Crystal	Symmetry	Functional	Remark	Total magnetic moment per atom [μB per atom]
trigonal KGa5SnP6	P3m1	HSE	-	0.00
orthorhombic calcium monocarbide	Cmcm	r²SCAN	-	0.00
orthorhombic Cs2Cu2W3O12	P212121	r²SCAN+U	the magnetic order is undecided	0.00
rhombohedral RuBe3AlB	R3m	r²SCAN+rVV10	-	0.00
Cs2HgCdF6	Fm-3m	r²SCAN	-	0.00
NaAgGa2Te4	I-42m	r²SCAN+rVV10	-	0.00
trigonal V4Be2C5	P-3m1	r²SCAN	-	0.00
monoclinic TlBa2F7	P21/c	r²SCAN+rVV10	-	0.00
trigonal Mg2HfN2	P-3m1	r²SCAN+rVV10	-	0.00
trigonal CaAs2O6	P-31m	HSE	-	0.00
rhombohedral LaSbTe3	R3m	optB86b-vdW	-	0.00
tetragonal BePtS2	P42/mmc	r²SCAN	-	0.00
hexagonal La5Mg2N6	P63/mmc	r²SCAN	-	0.00
rhombohedral RuRh3Be16Al4	R3m	r²SCAN	-	0.00
monoclinic Ba7Mn4O15	P21/c	r²SCAN+U	-	0.00
cubic TiRuIrAl	F-43m	r²SCAN	-	0.00